Compound  Space group  System  Theory  Remark  ⁹⁹Tc Fermi-contact hyperfine constant [MHz]  Technetium-99 anisotropic hyperfine coupling b (A∥ = a + 2b) [MHz]
c-In2O3  -  point defect Tc_In, charge +2, spin 1, on the In site with 6 O at a mean 2.19 Å, about C2 symmetry, nucleus: Tc with 6 O at 1.90 to 2.13 Å, part of the defect and with the most spin  DD-PBE0 on HSE06 geometries  transition-metal guests' couplings missed their lab check; the orbital term is left out, and may be large  -327  44.2
monoclinic HfO2  P21/c  Tc on Hf's site, charge -2, spin 1/2, about C1 symmetry, nucleus: Tc with 6 O at 2.07 to 2.33 Å, part of the defect and with the most spin  DD-PBE0 on HSE06 geometries  transition-metal guests' couplings missed their lab check; the orbital term is left out, and may be large  -370  98.1
alpha-Al2O3  R-3c  point defect Tc_Al, charge +2, spin 1, about C1 symmetry, nucleus: Tc with 6 O at 1.85 to 1.99 Å, part of the defect and with the most spin  r2SCAN on HSE06 geometries  transition-metal guests' couplings missed their lab check; the orbital term is left out, and may be large  -331  57.4
alpha-quartz SiO2  P3_221  point defect Tc_Si, charge -1, spin 2, about C2 symmetry, nucleus: Tc with 4 O at 1.93 to 1.97 Å, part of the defect and with the most spin  PBEsol on HSE06 geometries  transition-metal guests' couplings missed their lab check; the orbital term is left out, and may be large  31.7  13.2